{"compound": "4H-silicon carbide", "system": "defect pair of substitutional Be on the Si site and substitutional Ga on the Si site (Be_Si–Ga_Si), 4H structure, defect charge 0, electron spin 1/2, pair of hexagonal Si lattice sites, roughly C1 symmetry", "method": "PBEsol on HSE06 geometries", "remark": "not fully relaxed; probably depends on the cell's size", "total beryllium spin population [electrons]": 0.02, "total carbon spin population [electrons]": 0.90, "total gallium spin population [electrons]": 0.01, "total silicon spin population [electrons]": 0.08}
{"compound": "bixbyite In2O3", "space_group": "Ia-3", "system": "Be on In's site, charge +1, spin 1, on the In site with 6 O at a mean 2.19 Å, about C1 symmetry", "method": "HSE", "remark": "a lower, rearranged state exists", "total beryllium spin population [electrons]": -0.01, "total indium spin population [electrons]": -0.05, "total oxygen spin population [electrons]": 2.05}